Computed values

Formula & Symmetry & System & Theory & Remark & Result \\
\hline
SrMg3Ag2 & P6/mmm, No. 191 & H_i^{×}, 36-atom cell & r²SCAN & - & largest displacement of a host atom 0.110 Å \\
LaAgCuGe2 & I-4m2, No. 119 & - & SevenNet-0 (machine-learned potential) & - & frequency of the lowest Γ-point optical mode (negative values denote imaginary frequencies) 35.59 cm^-1 \\
Hf2Zr2S5Te3 & Pm, No. 6 & - & rVV10 & - & formation energy from the elements -1.35 eV per atom \\
CaNi2F6 & C2/m, No. 12 & - & PBEsol & - & volume 12.6 A^3/atom \\
Ti3Cu2 & I4/mmm, No. 139 & - & LDA & - & density of electronic states g(E) within roughly 0.2 eV on either side of the Fermi level 1.092 states/eV per atom \\
(010)-oriented YO2 surface & C2/m, No. 12 & 7.4 Å film & HSE06 & - & surface formation energy 1.37 J/m2 \\
Ca9In3N2 & P-3m1, No. 164 & - & r²SCAN & - & lattice parameter a 7.069 Å; c lattice constant 8.693 Å \\
In4Al7GeP12 & P1, No. 1 & close pair & MACE-MPA-0+D3(BJ) (machine-learned potential) & - & pair interaction energy (negative = attractive) 0.188 eV \\
Y8Sn5Bi & I-4, No. 82 & - & BLYP & - & density of electronic states g(E) within roughly 0.4 eV on either side of the Fermi level 0.699 states/eV per atom \\
Pd16Al15Ir & R3, No. 146 & - & PBEsol & - & density of electronic states g(E) within roughly 0.4 eV on either side of the Fermi level 0.375 states/eV per atom \\
FeAl6Ge2 & P31m, No. 157 & As_Ge, 1 in 12 & r²SCAN & - & ΔE_sub -0.48 eV \\
V15Al & Pm-3m, No. 221 & - & LDA & - & density of electronic states g(E) within roughly 0.4 eV on either side of the Fermi level 1.450 states/eV per atom \\
TlCdFBr2 & P2_1/m, No. 11 & - & r²SCAN+rVV10 & doubtful & harmonic average of the effective mass of holes over crystal directions 1.387 m₀ \\
Ti2MnTe6 & - & sheet & HSE06 & - & density of electronic states g(E) within roughly 0.4 eV on either side of the Fermi level 0.297 states/eV per atom; spin polarization P close to the Fermi level 48.97 %; largest local magnetic moment (spin contribution) 3.769 μ_B \\
SrZn2 & P6_3/mmc, No. 194 & - & SOGGA & - & density of electronic states g(E) within roughly 0.4 eV on either side of the Fermi level 0.520 states/eV per atom \\
(001)-oriented Fe3Co4 surface & I4/mmm, No. 139 & 9.8 Å film & r²SCAN & doubtful: it includes the strain energy of another functional's geometry & surface formation energy 2.75 J/m2 \\